Calculated properties

r2SCAN+U gives the cesium manganese fluoride Cs₈Mn₅F₂₄ (P4/mmm) a formation energy of -3.0 eV per atom. r2SCAN gives CuF3 (P6/mmm) a formation energy of -1.6 eV per atom. r2SCAN predicts that GdPt2BeSi (I4mm) has a formation energy of -1.0 eV per atom. r2SCAN+U+rVV10 predicts that the sodium silver manganese chloride NaAg₂MnCl₆ (C2/m) has a formation energy of -1.2 eV per atom. r2SCANh predicts that BaZn(CO3)2 (P21/m) has a formation energy of -2.0 eV per atom. r2SCAN predicts that Ca3Mn5O12 (R3) has a formation energy of -2.4 eV per atom. r2SCAN+U gives the cesium cobalt palladium fluoride Cs₂CoPdF₆ (R-3m) a formation energy of -2.4 eV per atom. r2SCAN gives the cesium copper manganese chloride Cs₂CuMnCl₆ (C2/m) a formation energy of -1.7 eV per atom. r2SCAN predicts that As₂Pd₃SbSc₃ (P-62m) has a formation energy of -1.1 eV per atom. r2SCAN gives NiAs-type beryllium selenide a formation energy of -0.4 eV per atom. PBE gives ScTe (scandium monotelluride) (Cmcm) a formation energy of -1.1 eV per atom. r2SCAN+U+rVV10 gives FFeNi₂O₃ (C2/m) a formation energy of -1.5 eV per atom.